crystal  system  functional  remark  result
S-for-anion substituted Pca21 Hf0.5Zr0.5O2, 1.56% of the anion sites  stress-free, one quasi-random Hf16Zr16O63S cell, uniform polarization reversal with the polar and spacer layers swapping roles  DFT-LDA  not checked against measurements  end-point energy difference of the switching path (final minus initial) at fixed dopant arrangement 26.0 meV per formula unit; P_s along c (ΔP/2) 56.4 μC/cm²
HfO2:Gd (Pca2₁, 6.25% cation-site substitution, 1.56% of O sites vacant for charge balance)  (111) film at +2% biaxial strain, one quasi-random Hf30Gd2O63 cell, uniform polarization reversal with the polar and spacer layers swapping roles  r2SCAN+rVV10  not checked against measurements  end-point energy difference of the switching path (final minus initial) at fixed dopant arrangement 12.2 meV per formula unit; P_s along c (ΔP/2) 42.4 μC/cm²; spontaneous polarization along the film normal 24.1 μC/cm²